{"formula": "PbF2", "sg": "P42/mnm", "xc": "r²SCAN", "E − E_fluorite [meV/atom]": 96.31}